Si (elemental silicon), complex formed by a B substitutional and an Au substitutional, charge 0, spin 1, about C1 symmetry, nucleus: Si with 3 Si at 2.34 to 2.37 Å and 1 Au at 2.49 Å, 4.07 Å from the atom with the most spin; DD-PBE0 on HSE06 geometries (remark: the ground state is unsure); N↑ − N↓ in the atom's Voronoi cell: 0.228 electrons